First-principles data

crystal, space group, method, result
tetragonal NbPdAu2, P4/mmm, DFT-r2SCAN, unscreened free-electron (Drude) plasma energy 5.81 eV; minimum unscreened ħω_p over polarizations 5.10 eV; energy of the lowest plasmon mode 11.34 eV; localised surface plasmon Q factor (−ε1/ε2) for 633 nm light 0.53; total solar absorptance of an opaque surface 33 %; light transmittance τv of a 10 nm layer 23 %
orthorhombic Zr6Ru5Ir, Immm, DFT-r2SCAN, unscreened free-electron (Drude) plasma energy 4.34 eV; minimum unscreened ħω_p over polarizations 4.21 eV; energy of the lowest plasmon mode 11.87 eV; total solar absorptance of an opaque surface 44 %; light transmittance τv of a 10 nm layer 25 %; spectral width of the indefinite-permittivity range 0.00 eV
rhombohedral Ga3Bi2, R-3c, r²SCAN+rVV10, unscreened free-electron (Drude) plasma energy 5.01 eV; minimum unscreened ħω_p over polarizations 4.61 eV; energy of the lowest plasmon mode 13.19 eV; localised surface plasmon Q factor (−ε1/ε2) for 633 nm light 0.16; total solar absorptance of an opaque surface 30 %; light transmittance τv of a 10 nm layer 13 %
NiIrSi2, Pmc21, DFT-r2SCAN, unscreened free-electron (Drude) plasma energy 3.72 eV; minimum unscreened ħω_p over polarizations 2.56 eV; energy of the lowest plasmon mode 21.30 eV; total solar absorptance of an opaque surface 53 %; light transmittance τv of a 10 nm layer 27 %; spectral width of the indefinite-permittivity range 0.00 eV